Calculations on a surface Hf atom (bonded to 6 O, and to O of the adsorbate; 1.2 Å below the adsorbate-free surface's top heavy atom) beside intact adsorbed acetic acid on clean m-HfO2(001) (adsorbate coverage of 0.95 per nm²) with r2SCAN on r2SCAN+rVV10 geometries (remark: the surface is metastable, as it has a lower form; at best metastable, as a reacted form is lower; a bond of the surface opens) yield a ground-state q_Bader(Hf) of 2.64 e and an atoms-in-molecules (AIM) charge on Hf with the core vacancy present and its charge counted of 2.79 e.